DFT results

- orthorhombic IrPSe [Pca2₁, #29]: r2SCAN meta-GGA shear modulus G 122 GPa, Young's modulus 299 GPa
- trigonal Rb₂SiTeO₆ [P-31c, #163]: r2SCAN+rVV10 shear modulus G 49 GPa, Young's modulus 122 GPa
- cubic LaAuSn [F-43m, #216]: r2SCAN meta-GGA shear modulus G 30 GPa, Young's modulus 80 GPa
- trigonal Li₇Pt₂As₃ [P3m1, #156]: r2SCAN meta-GGA shear modulus G 35 GPa, Young's modulus 89 GPa